Computed values

compound, symmetry, case, method, remark, result
"P42/nmc tetragonal ZrO₂, Ba on 6.25% of cation sites, compensating O vacancies on 3.12% of O sites", -, "on a (111) polar-phase template at 0% epitaxial strain, in its own energetically favored orientation, one Zr₃₀Ba₂O₆₂ quasirandom configuration", DFT-LDA, "the same calculation in r2SCAN+rVV10 missed its lab check; the tetragonal cell is distorted, and is tetragonal only on average", total energy difference with respect to the Pca2_1 ferroelectric film -28.8 meV per formula unit
β-Ga₂O₃, "C2/m, No. 12", "Au-on-Ga substitution, charge -1, spin 1/2, on the Ga site with 6 O at a mean 2.00 Å, about C1 symmetry, nucleus: O with 2 Ga at 1.80 Å and 1 Au at 2.09 Å, 2.09 Å from the atom with the most spin", HSE06 hybrid DFT, -, ¹⁷O HFC principal value Aii (lowest in magnitude) -70.9 MHz; ¹⁷O A-tensor eigenvalue of intermediate magnitude -71.1 MHz; ¹⁷O A-tensor eigenvalue of largest magnitude -110 MHz; A_iso^core(¹⁷O) 9.40 MHz
hydroxylated (101) face of α-cristobalite SiO₂ with 4.9 OH nm⁻² present as single silanols, -, "loss peak (mostly the O-H stretch of weakly hydrogen-bonded OH bonded to B) in the infrared difference spectrum (after less before, reacting groups only, field normal to the surface, 20 cm-1 line width) of the step B-O-H* + Hf(NMe2)4 → B-O-Hf(NMe2)3* + HNMe2 (earlier: BCl3 binds at O-H and loses Cl as HCl, then H2O replaces the grafted group's Cl with OH, releasing HCl (twice)), cell area 1.6 nm²", r2SCAN+rVV10, not checked against measurements; the product may have lower forms, "IR band strength lost per cell, taken as that of one line with the same peak amplitude 33 km/mol"
clean (0001) face of Al₂O₃ in the alpha phase, -, "N atom (bonded to H and 2 C, and to Al of the surface) of intact adsorbed HNEt2, at a coverage of 0.73/nm²", PBEsol ΔSCF on r2SCAN+rVV10 geometries, -, "N 1s core-level binding energy (CLBE, from the surface's pre-adsorption vacuum level, aligned to one measured peak) 405.89 eV"
surface reaction cyclo[C(O)CCH₂CHCCCH₂CH₂](ads) → cyclo[CCCH₂CH₂CCCH₂CH](ads) + O(ads) on Ir(100), -, -, r2SCAN+rVV10//rev-vdW-DF2, the same calculation in rev-vdW-DF2 missed its lab check, "forward barrier Ea,fwd, referenced to the adsorbed reactant 1.46 eV"
a single Mg adatom at an A step (with a square microfacet) of Cu(111), -, -, transition-state theory on RPBE with r2SCAN+rVV10's prefactor, the same calculation in r2SCAN+rVV10 missed its lab check on barriers, Γ_hop per path for step descent at 25 °C 1.2e+06 s⁻¹; Γ_hop per path for step descent at 100 °C 2.2e+07 s⁻¹; Γ_hop per path for step descent at 250 °C 6e+08 s⁻¹; Γ_hop per path for step descent at 400 °C 3.8e+09 s⁻¹
"cleavage of the Si–N bond of the SiF₂-NH unit of cyclic SiF₂NH(SiH₂NH), a cluster model of Si3N4, by F⁻ in aqueous solution", -, "associative attack at 1 molar etchant, with 3 more water molecules included explicitly", ωB97M-V/SMD//B3LYP-D4, this method missed its lab check; the change with temperature is unreliable; ωB97M-V's Si-N barriers are far below those from measured etch rates, "effective activation Gibbs energy at 80 °C (maximum rise above the lowest preceding minimum, reactants included) 41.1 kJ mol⁻¹; log10 of the Eyring rate constant per bond (s⁻¹) at 80 °C and 1 M etchant 6.8"
gas-phase addition Mo((CH3)3CN)2Cl2 + HCl → Mo((CH3)3CNH)((CH3)3CN)Cl3, -, -, ωB97X-D3(BJ), -, change in entropy from reactants to products at 298 K and 1 bar -153.7 J/(mol K); zero-point energy difference (products minus reactants) 17.4 kJ mol⁻¹
zinc-blende GaAs, -, "pair made of an O-on-As substitution and a Si-on-Ga substitution, charge 0, Cs symmetry, local vibrational mode: the 2nd highest of 4, an asymmetric As-Si-As stretch", PBEsol at r2SCAN's lattice, -, harmonic wavenumber for a supercell of 64 lattice sites with single-k-point sampling 399 1/cm
cubic Y₂O₃, "Ia-3, No. 206", "Si-on-Y substitution, charge +2, C1 but nearly C2 symmetry, local vibrational mode: the highest of 4, mainly a stretch of O-Si", PBEsol at r2SCAN's lattice, "its lab check passed, but had no case like this", harmonic vibrational wavenumber 748 1/cm
one N atom on suspended graphene containing a double vacancy with its 4 rim C atoms replaced by O, -, -, r2SCAN+rVV10, barely checked against measurements, "Eb (most stable site, vs. free atom, positive when bound) 2.15 eV; deepest-site binding energy relative to ½ N₂ (negative if favourable) 2.63 eV; relative stability vs an adatom on the pristine sheet at the deepest site (negative = more stable) -1.69 eV"
"oxygen vacancy in amorphous mixed Ga–Zn oxide, metal ratio Ga:Zn = 5:1", -, "number of atoms: 174, sample index: 4", r2SCAN + transition-state theory, a learned potential made the glass; not checked against measurements; corrected for the glass's own relaxation, "effective activation energy of defect diffusion, charge state +2, 100 to 400 °C 1.70 eV"
W, Pm-3n, "interstitial I, most stable site, I next to 9 W, host W displaced off the lattice sites, I taken from HI with release of H2", r2SCAN+rVV10 on rescaled r2SCAN geometries, "not checked against measurements; the small cell strains the interstitial, raising its energy", heat of solution without zero-point correction 12.01 eV; E_sol incl. r2SCAN ZPE 12.04 eV
4H-SiC, -, "pair made of a F-on-C substitution and a Ge-on-Si substitution, 4H polytype, charge +3, on the C site with 4 Si at 1.88 to 1.90 Å and the Si site with 4 C at 1.89 to 1.90 Å, atom: F with 3 Si at 1.86 to 2.29 Å and 1 Ge at 2.36 Å, part of the defect", HSE06 ΔSCF on r2SCAN geometries, "such values missed their lab check, which had only other elements", F 1s binding energy minus that of fluorine substituting for carbon in charge state +1 0.89 eV
PtAl2, Fm-3m, "Ni migration by the vacancy mechanism, on Al's site, paired with a vacancy of Al", r2SCAN meta-GGA, not checked against measurements; activation energies built on it missed their lab check, energy barrier for migration parallel to [110] 1.26 eV; upper-bound activation energy for migration in three dimensions 1.30 eV; energy of the highest solute–vacancy exchange transition state above the lowest-energy solute–vacancy pair 1.26 eV
3C-GaP, -, "H interstitial defect, charge +1, C3v symmetry, local vibrational mode: the highest of 4, mainly a stretch of P-H", r2SCAN meta-GGA, "rough, as the stretch pulls hard on its neighbours", harmonic vibrational wavenumber 2382 1/cm; harmonic wavenumber for a supercell of 64 lattice sites with single-k-point sampling 2400 1/cm; harmonic LVM frequency ω after D-for-H substitution at the defect 1705 1/cm
diamond (C), -, "pair made of a Mg substitutional and a lattice vacancy, charge -3, spin 1/2, about Ci symmetry, nucleus: C with 4 C at 1.53 to 1.55 Å, 2.43 Å from the atom with the most spin, mean of 2 alike", HSE06 hybrid DFT, -, principal ¹³C hyperfine coupling constant of smallest magnitude 9.30 MHz; ¹³C hyperfine tensor eigenvalue with the second-largest absolute value 9.35 MHz; largest-magnitude principal component of the carbon-13 HFC tensor 14.5 MHz; core-polarization contribution to the ¹³C isotropic hyperfine coupling constant -1.58 MHz
amorphous In-Zn oxide (In:Zn = 2:1), -, "Zn atom (bonded to 4 O at 1.97 to 2.12 Å), defect-free, quenched sample 8", LAK on r2SCAN geometries, such values missed their lab check; a learned potential made the glass, C_Q(⁶⁷Zn) 10.7 MHz
SiH₂SiH₂(ads) → 2 SiH₂(ads) on Mo₃Si(110) (Si-terminated) with a preadsorbed O coverage of 5.9 nm⁻², -, surface cell area 1.35 nm², rev-vdW-DF2, "this method missed its lab check on clean surfaces' barriers; an adsorbate has partly split; the saddle has no imaginary mode on a rigid slab; the layer rearranges into a higher form than its reference, and a lower one may exist", "forward barrier Ea,fwd, referenced to the adsorbed reactant 0.34 eV"
N₂O* → N₂* + O* on Mo(110) precovered with 1.7 C₆H₆/nm², -, surface cell area 1.75 nm², RPBE//rev-vdW-DF2, not checked against measurements; an adsorbed state may be short-lived; it may split as it lands, energy of reaction with all species adsorbed separately -3.21 eV
"hydroxylated monoclinic ZrO2(001), with 7.5 bridging OH per nm²", -, "O atom (in C9H21O3Ti; bonded to C and Ti, and to Zr of the surface) of the adsorbed product of the step O-H* + Ti(OiPr)4 → O-Ti(OiPr)3* + iPrOH, coverage 0.93 per nm²", r2SCAN+rVV10, the product may have lower forms, interatomic distance between bonded O and C atoms 1.44 Å; interatomic distance between bonded O and Ti atoms 1.94 Å; oxygen–zirconium bond distance to the surface 2.28 Å; height h above the top non-H atom of the adsorbate-free slab 0.9 Å
bare cubic zinc-blende ZnS(110), -, "etch step CF3I(g) → CF3 (on 1 S) + I (on 1 Zn) (CF3I breaking its C-I bond), 1.22 nm² surface cell", rev-vdW-DF2//r2SCAN+rVV10, not checked against measurements, "Ea from the adsorbed state 1.79 eV; ETS relative to the separated reactants 1.30 eV; reverse reaction barrier 2.12 eV; Ea,overall (largest rise from any state to a later one) 1.79 eV"
wurtzite GaN, -, "Cu-on-Ga substitution, net charge: -1, unpaired electrons: 1", r2SCAN + T-matrix, not checked against measurements; the defect's scattering is probably a little low; a charged defect's resonance can depend on the cell's size; leaves out scattering by the defect's spin or reorientation, "f_res,min from the phonon scattering phase shifts, sharp or broad resonance 2.6 THz"
diffusion of the pair of substitutional Cl and a vacancy on Al sites along the Σ11 (113)[1-10] symmetric tilt grain boundary in L12 Al3Sc, -, -, r2SCAN meta-GGA, not checked against measurements; a lower path may exist, "migration activation energy Ea,m parallel to [1-10] 1.84 eV; migration activation energy Ea,m parallel to [33-2] 2.10 eV; lowest-direction migration energy relative to bulk 0.24 eV; migration barrier in the easiest direction minus the bulk's, plus the segregation energy -0.84 eV"